Calculated properties

Formula  Space group  System  Functional  Remark  Result
amorphous indium gallium zinc oxide with an atomic ratio of In:Ga:Zn = 3:1:2  -  In atom (bonded to 6 O; to 5 O without the defect; 3.91 Å from the defect) at interstitial H (charge -1; as H on metal; nearest metals Ga at 1.6 Å, In at 2.2 Å, Zn at 3.2 Å, Zn at 3.3 Å and Zn at 3.3 Å)  r2SCAN  such values missed their lab check, which had only other elements; a learned potential made the glass; usually not the lowest form at this charge  quadrupole coupling C_Q of ¹¹⁵In -190 MHz; field-gradient asymmetry η 0.50
beta-Ga2O3  C2/m, monoclinic  pair made of sulfur replacing oxygen and beryllium replacing gallium, charge +3, at a 6-fold site of Ga and a 4-fold site of O, C1 but nearly Cs symmetry, local vibrational mode: the highest of 3  r2SCAN  its lab check passed, but had no case like this; the structure may be metastable in r2SCAN  harmonic wavenumber 919 cm-1; harmonic wavenumber (³⁴S in place of ³²S at the defect's S) 913 cm-1; harmonic wavenumber (¹⁸O in place of ¹⁶O at an O 1.58 Å from the defect's S) 907 cm-1
clean TiN(100) surface  -  reaction Ru(chd)(CO)3 → Ru(chd)(CO)2* + CO* (Ru(chd)(CO)3 = tricarbonyl(1,3-cyclohexadiene)ruthenium) at a full inhibitor layer of butylphosphonic acid (bound by BuPO3H2 → PC4H10O3* + ½ H2; 5.6 per nm²), less one molecule per cell,, slab cell with a surface area of 1.78 nm²  r2SCAN+rVV10  not checked against measurements; from a constrained structure, not a true saddle  transition-state energy (relative to the separated reactants) 3.65 eV; activation barrier (from the adsorbed state) 4.23 eV; shift of the transition-state energy by the inhibitor (inhibited less uninhibited surface, each at its best site) 4.57 eV
the reaction NiCp(NO)(g) + 2 SiH3CH3(g) → NiSi2(s) + CpH(g) + HCHO(g) + 3/2 H2(g) + CH3(g) + NH3(g)  -  -  optB88-vdW//rev-vdW-DF2  this method missed its lab check, putting depositions too far uphill  electronic reaction energy -0.08 eV; reaction free energy with each gas at 1 bar (200 °C) -1.58 eV; reaction free energy with each gas at 1 bar (300 °C) -1.89 eV; reaction free energy with each gas at 1 bar (400 °C) -2.20 eV
t-ZrO2 (112) slab in vacuum (P42/nmc, 12 cation layers)  -  bare slab, Miller indices for a 3.6 × 3.6 × 5.2 Å cell  one-shot HSE06 on r2SCAN+rVV10 orbitals and geometries  not checked against measurements; the k-mesh can miss a band edge  ionisation energy (mean of both faces) 7.08 eV; electron affinity (mean of both faces) 1.91 eV; calculated band gap (counting any surface states) 5.16 eV
OH-terminated amorphous HfO2 (6.7 OH nm⁻²)  -  HfCl4 adsorbed on a full inhibitor layer of trimethoxy(phenyl)silane (bound by SiPh(OMe)3 + H* → SiC8H11O2* + CH4O; 2.5 per nm²), slab cell with a surface area of 1.19 nm²  HSE06-D3(BJ)//r2SCAN+rVV10  not checked against measurements; one patch of a glass that a learned potential made  molecular adsorption energy (negative if bound) -1.05 eV
gas-phase protolysis MoO2Cl2 + (CH3)3CNH2 → MoO2((CH3)3CNH)Cl + HCl  -  -  transition-state theory with Eckart tunneling on PW6B95-D3(BJ)//ωB97X-D3(BJ)  the same calculation in ωB97M-V missed its lab check on rates  log10 of the rate constant in cm³ molecule⁻¹ s⁻¹ (100 °C, high-pressure limit) -20.9; log10 of the rate constant in cm³ molecule⁻¹ s⁻¹ (200 °C, high-pressure limit) -19.8; log10 of the rate constant in cm³ molecule⁻¹ s⁻¹ (300 °C, high-pressure limit) -19.0; log10 of the rate constant in cm³ molecule⁻¹ s⁻¹ (400 °C, high-pressure limit) -18.4
HF2⁻-mediated Hf–O bond scission in the HfO2 model cluster Hf(OH)3-OHf(OH)3 in water  -  1 further explicit water, etchant at 1 mol/L, a path on which the metal first binds the new group  PBE0-D3(BJ)/SMD//B3LYP-D4  this method missed its lab check; the metal has fewer neighbors than in many solids, so may react far more easily than its film; the metal may hold too few waters; with so few waters the separated reactants lie too high, so the etchant seems too reactive; ωB97M-V's barriers on metals are below measured ones; forms with a further bridge, which can be much lower, were left out  Gibbs energy barrier at 25 °C (largest rise from the reactants or any minimum reached first) 54.7 kJ/mol; log10 of the Eyring rate per bond in s⁻¹ (25 °C, 1 mol/L of etchant) 3.2
surface reaction NH3* → NH2* + H* over Rh(111) in the presence of 1.3 adsorbed acac groups per nm²  -  1.57 nm² cell, acac: acetylacetonate  harmonic transition-state theory on rev-vdW-DF2  this method missed its lab check on clean surfaces' barriers  log10 of the forward rate constant in s⁻¹ (200 °C) 0.4; log10 of the forward rate constant in s⁻¹ (300 °C) 2.7; log10 of the forward rate constant in s⁻¹ (400 °C) 4.2; log10 of the backward rate constant in s⁻¹ (300 °C, per site at unit coverages) 4.2
ordered Si0.5Ge0.5  F-43m, cubic  Si recoil, PKA bonded to 4 Ge, 144-atom supercell, T = 0 K, recoil about 3° off [-1-1-1] and 68° from the direction to a bonded neighbor, impact parameter 2.1 Å with the Ge atom 4.1 Å ahead  r2SCAN molecular dynamics  not checked against measurements  energy stored in the relaxed damage (after a recoil of 9.95 eV) 7.02 eV
gaseous Ga(iPr)  -  name: isopropylgallium  CCSD(T)//ωB97X-D3(BJ)  not checked against measurements  adiabatic ionization energy 7.16 eV
clean Ru(0001)  -  reaction [C2H5O]* + Hf(NEtMe)4 → NEtMe* + [C2H5O]Hf(NEtMe)3 (Hf(NEtMe)4 = tetrakis(ethylmethylamido)hafnium) at a full inhibitor layer of ethanol (bound by EtOH → C2H5O* + ½ H2; 5.7 per nm²), less one molecule per cell,, 1.57 nm² surface unit cell, gas-phase pressure of 10 Pa  transition-state theory on rev-vdW-DF2//r2SCAN+rVV10  not checked against measurements; an unconfirmed saddle; the top may be a constrained point on the way into the layer; with estimated vibrations  log10 of the rate constant of the reaction from the adsorbed state in s⁻¹ (250 °C) -6.1
gas-phase reaction GaClBr2⁻ → GaClBr + Br⁻  -  -  ωB97M-V//ωB97X-D3(BJ)  not checked against measurements  dissociation energy at 0 K 2.20 eV
NiAl  Pm-3m, cubic  [011]-oriented step edge on the aluminum-terminated (100) face, unreconstructed, one layer high, from the vicinal (5 -1 1) surface with terraces 10.1 Å wide, third lowest-energy edge termination in PBEsol at midway chemical potentials, whose least coordinated atom is Al with 4 neighbours, with 1 more Al atom per period than the crystal and its terraces would have  RPBE on rescaled PBEsol geometries  such dipoles came out smaller than the few measured ones  step dipole moment per period (positive if it lowers the work function) -0.246 D
dissociation of adsorbed CHCHC into adsorbed CHC and CH on the Si-terminated Mo3Si(110) surface  -  -  optB88-vdW//rev-vdW-DF2  not checked against measurements  reaction energy (each species adsorbed separately) 0.99 eV
fluorine impurity at the CSL Σ9 (114)[1-10] symmetric tilt boundary in fcc iridium  -  one solute per 1.25 nm² of boundary area  RPBE  only its sign in r2SCAN was checked against measurements; the parted cell's thin grains changed as it relaxed  Rice-Wang change in the work of separation per solute atom (negative if embrittling) (solute left where the cleavage finds it) -1.42 eV